At the r2SCAN+D4 level, Ti₂RhIrBi₂ (I4̄2d) shows a net spin moment of 0.00 Bohr magnetons per atom.
According to r²SCAN, Ba₃Nb₄O₁₂ (P4/mmm) has a volume of 14.0 Å³ per atom.
According to r2SCAN+U, CoFe₄AlO₈ (P1̄) has a net spin moment of 0.14 Bohr magnetons per atom.
At the r2SCAN+U level, SrFe₂O₄ (I4̄) shows a net spin moment of 0.00 Bohr magnetons per atom.
According to r2SCAN+rVV10, Fe(CN)2 (P42/mnm) has a ΔEf of 0.38 eV/atom.
According to r2SCAN+rVV10, Na₂PtGa (P6₃/mmc) has a ΔEf of -0.38 eV/atom.
At the GGA-PBE level, Ti₃Co₅Ga₂Al (P3m1) shows a net spin moment of 0.00 Bohr magnetons per atom.
At the r²SCAN level, Ti₄Nb₉ (I4/m) (remark: the magnetic order is undecided) shows a site magnetic moment (max.) of 0.22 μ_B, a μ_0M_s of 0.08 T, an absolute spin polarisation at the Fermi level of 3 % and an E(lowest non-FM order) − E(FM) of 1 meV per magnetic atom.
According to r²SCAN, FeSbF₈ (C2/m) has a D_calc of 4.06 g cm⁻³, a formation energy ΔEcp relative to the most competing phases of 78 meV per atom and a cohesive energy Ec of 3.83 eV/atom.
According to r²SCAN, NaCo₃CrS₅ (Cm) has a ΔEf of -0.79 eV/atom.
According to HSEsol, KCuCd₃S₄ (R3m) has a calculated smallest direct gap of 1.12 eV, a D_calc of 4.53 g cm⁻³ and a formation energy ΔEcp relative to the most competing phases of 5 meV per atom.
According to r²SCAN, PbSnSe₂ (R3̄m) has a shear modulus G of 31 GPa and a Young's modulus of 77 GPa.